## SrCuSi2O6 (space group P-1)
r²SCAN+rVV10 results
density: 3.78 g/cm³
formation energy with respect to competing phases: 54 meV/atom
cohesion energy: 5.96 eV atom⁻¹

## LiNiH3 (space group Pm-3m)
DFT-r2SCAN results
density: 3.43 g/cm³
cohesion energy: 2.93 eV atom⁻¹
DOS at EF: 0.14 per eV per atom

## Y3Au3Sb4 (space group I-43d)
DFT-r2SCAN results
density: 9.17 g/cm³
formation energy with respect to competing phases: -44 meV/atom
observed: density = 9.35 g/cm³ (directly measured density)

## Cs2AgYCl6 (space group Fm-3m)
r²SCAN+rVV10 results
density: 3.74 g/cm³
formation energy with respect to competing phases: -17 meV/atom
cohesion energy: 3.93 eV atom⁻¹

## RbAuBrCl2 (space group P4/m)
r²SCAN+rVV10 results
density: 4.88 g/cm³
formation energy with respect to competing phases: 5 meV/atom
cohesion energy: 2.90 eV atom⁻¹

## V3Fe2Ge3B (space group P63/mcm)
DFT-PBEsol results
density: 7.69 g/cm³
DOS at EF: 1.01 per eV per atom

## Cs2CeF6 (space group Fm-3m)
DFT-PBE results
density: 3.79 g/cm³
formation energy with respect to competing phases: 28 meV/atom
cohesion energy: 4.75 eV atom⁻¹

## Fe2TiO5 (space group C2/c)
PBE+U results
density: 4.62 g/cm³
observed: density = 4.81 g/cm³ (monoclinic, V3O5 type, single crystal, directly measured density, not X-ray)

## Ba2PdTeO6 (space group Fm-3m)
DFT-r2SCAN results
density: 7.07 g/cm³
formation energy with respect to competing phases: 47 meV/atom
cohesion energy: 4.66 eV atom⁻¹

## PtBe2 (space group Cmcm)
DFT-r2SCAN results
density: 11.17 g/cm³
formation energy with respect to competing phases: 70 meV/atom
cohesion energy: 5.01 eV atom⁻¹
DOS at EF: 0.24 per eV per atom

## SrPtAl (space group Pnma)
DFT-r2SCAN results
density: 7.55 g/cm³
cohesion energy: 4.58 eV atom⁻¹
DOS at EF: 0.48 per eV per atom

## Na2MnS6 (space group R-3)
DFT-r2SCAN results
density: 2.71 g/cm³
formation energy with respect to competing phases: 65 meV/atom
cohesion energy: 3.25 eV atom⁻¹

## CoZnGa2 (space group P42nm)
DFT-PBE results
density: 6.88 g/cm³
formation energy with respect to competing phases: 26 meV/atom
cohesion energy: 3.05 eV atom⁻¹
DOS at EF: 0.11 per eV per atom

## GdFe4Ni2Ga6 (space group Immm)
DFT-r2SCAN results
density: 8.21 g/cm³
formation energy with respect to competing phases: 92 meV/atom
cohesion energy: 4.06 eV atom⁻¹
DOS at EF: 0.55 per eV per atom

## Sc4CuSb4 (space group P-43m)
DFT-r2SCAN results
density: 5.67 g/cm³
formation energy with respect to competing phases: 44 meV/atom
cohesion energy: 4.31 eV atom⁻¹
DOS at EF: 0.28 per eV per atom

## GdTl (space group P4/mmm)
DFT-r2SCAN results
density: 10.95 g/cm³
formation energy with respect to competing phases: -69 meV/atom
cohesion energy: 3.53 eV atom⁻¹
DOS at EF: 0.62 per eV per atom

## LiMnRe3O12 (space group P1)
r²SCAN+U results
density: 3.72 g/cm³
formation energy with respect to competing phases: 16 meV/atom

## MoS2 (space group P31m)
DFT-PBE results
density: 4.25 g/cm³
formation energy with respect to competing phases: 215 meV/atom
cohesion energy: 4.82 eV atom⁻¹
observed: MoS2 (2H, P63/mmc): density = 4.9 g/cm³; MoS2 (P63/mmc): cohesive energy = 5.18 eV per atom

## Tl4SnSe3S (space group Cc)
r²SCAN+rVV10 results
density: 7.35 g/cm³
formation energy with respect to competing phases: 12 meV/atom
cohesion energy: 3.15 eV atom⁻¹

## LiV3O4 (space group C2/m)
r²SCAN+U results
density: 5.01 g/cm³

## Co4Pd3Pt (space group R-3m)
DFT-r2SCAN results
density: 11.82 g/cm³
formation energy with respect to competing phases: 142 meV/atom
cohesion energy: 4.54 eV atom⁻¹
DOS at EF: 1.02 per eV per atom

## Li3NiFe2F12 (space group I41md)
r²SCAN+U results
density: 3.66 g/cm³
formation energy with respect to competing phases: 16 meV/atom

## Tm4MgS7 (space group P63)
DFT-r2SCAN results
density: 5.36 g/cm³
formation energy with respect to competing phases: 59 meV/atom

## LiMgCl3 (space group Cmc21)
DFT-PBE results
density: 1.93 g/cm³
formation energy with respect to competing phases: 43 meV/atom
cohesion energy: 3.33 eV atom⁻¹